Simulation summary

Formula, Space group, Case, Theory, Remark, Result
NbVF6, "Fm-3m, no. 225", -, LDA+U, not the ground state, average DOS within approximately ±0.2 eV of the Fermi level 0.791 states/eV per atom; near-E_F spin polarization -99.99 %; maximum local spin moment 2.560 μB
NdRh2Cd, "Pmma, no. 51", -, WC, -, average DOS within approximately ±0.2 eV of the Fermi level 6.450 states/eV per atom
LuWO4, "Cmmm, no. 65", in the unit cell of ScWO4, DFT (LDA), -, average DOS within approximately ±0.2 eV of the Fermi level 0.287 states/eV per atom
La4InTe2S, "I4/mmm, no. 139", -, DFT-PBEsol, -, average DOS within approximately ±0.2 eV of the Fermi level 0.458 states/eV per atom
NbS2, "R-3m, no. 166", uniaxial strain ε = +1.5% along [1-100], r2SCAN+D3(BJ), -, average DOS within approximately ±0.2 eV of the Fermi level 0.621 states/eV per atom; average v_F 4.375 10⁵ m/s; strain-induced change in total energy 1.966 meV/atom; uniaxial stress (tension positive) 2.086 GPa
Nb7Mo, P4/mmm, +1.5% biaxial strain in the (110) plane, hybrid DFT (HSE06), -, average DOS within approximately ±0.2 eV of the Fermi level 1.034 states/eV per atom; average in-plane stress (σ_xx + σ_yy)/2 (tensile > 0) 2.430 GPa
yuanjiangite (AuSn), -, -1% (0001) biaxial strain, hybrid DFT (HSE06), -, average DOS within approximately ±0.2 eV of the Fermi level 0.295 states/eV per atom; average v_F 13.01 10⁵ m/s; strain-induced change in total energy 2.419 meV/atom; average in-plane stress (σ_xx + σ_yy)/2 (tensile > 0) -1.626 GPa
LaLiCu2Ni2, "P-3m1, no. 164", +2% (10-10) biaxial strain, DFT-PBEsol, -, average DOS within approximately ±0.2 eV of the Fermi level 0.520 states/eV per atom; strain-induced change in total energy 3.765 meV/atom; average in-plane stress (σ_xx + σ_yy)/2 (tensile > 0) 2.096 GPa
Mn4Pt5, "I4/mmm, no. 139", -, DFT (r2SCAN), -, average DOS within approximately ±0.2 eV of the Fermi level 0.373 states/eV per atom; near-E_F spin polarization 0.76 %; maximum local spin moment 4.066 μB
La2Ru2CPb2, "C2/m, no. 12", -, hybrid DFT (HSE06), -, average DOS within approximately ±0.2 eV of the Fermi level 0.392 states/eV per atom
Ga3BN2P2, "P3m1, no. 156", in the unit cell of Al3BN2P2, DFT (LDA), -, average DOS within approximately ±0.2 eV of the Fermi level 0.051 states/eV per atom
GaCoF6, "R-3, no. 148", -, WC, "doubtful: the average over energy may be far from the value at the Fermi level itself, and can even change the other way", average DOS within approximately ±0.2 eV of the Fermi level 0.723 states/eV per atom
FeAlGe, "P4/nmm, no. 129", -, WC, -, average DOS within approximately ±0.2 eV of the Fermi level 0.601 states/eV per atom
monoclinic NiCo2Se4, C2/m, -, DFT-PBEsol, -, average DOS within approximately ±0.2 eV of the Fermi level 0.645 states/eV per atom
PdIn5, P4/mmm, -0.75% uniaxial strain along [110], optB88-vdW, -, average DOS within approximately ±0.2 eV of the Fermi level 0.382 states/eV per atom
UAu4Al, "F-43m, no. 216", -, LDA (VWN), -, average DOS within approximately ±0.2 eV of the Fermi level 1.994 states/eV per atom; near-E_F spin polarization 88.64 %; maximum local spin moment 2.342 μB